DFT results

CsCl-type RhMn, biaxial ε$_∥$ = +0.8%, (110) plane by PBEsol+SOC => density of states within about 0.2 eV of the Fermi level 0.806 states/eV per atom, largest spin moment on one atom 3.457 μB, largest orbital moment on one atom, in size 0.025 μB [measured: unstrained RhMn (tetragonal CuAu (L1_0) type, P4/mmm): ordered moment 2.3 μB (for Mn, 77 K, neutron diffraction)]
rhombohedral MnCr$_3$Ta$_2$ (space group #166) by MACE-MPA-0 (machine-learned potential) (remark: without LO-TO splitting) => highest zone-center phonon frequency 331 cm⁻¹
tetragonal CuCaTeF (space group #129) by r²SCAN (remark: doubtful) => hole mass (harmonic mean over directions) 0.539 m_e
tetragonal Ga$_2$Ag$_2$La (space group #139) by r²SCAN => calculated band gap 0.00 eV